Simulation summary

We ran rev-vdW-DF2 on CH2CH2I* → C2H4* + I* on Pt(111) and found that its d_TS(C-I), breaking bond is 2.59 Å, its magnitude of the imaginary vibrational wavenumber at the saddle point, slab kept rigid is 143 cm-1, its net charge on the adsorbate at the saddle point (Bader partitioning) is 0.32 e and its ZPE difference between transition state and initial state is -0.04 eV.

We ran rev-vdW-DF2 on CH3CH2I* → C2H5* + I* on Mo(110) precovered with 2.7 CH2CHCH2/nm² (slab area 1.12 × 10⁻¹⁴ cm² per cell) and found that its d_TS(C-I), breaking bond is 2.83 Å, its magnitude of the imaginary vibrational wavenumber at the saddle point, slab kept rigid is 140 cm-1, its net charge on the adsorbate at the saddle point (Bader partitioning) is -0.47 e and its ZPE difference between transition state and initial state is -0.05 eV.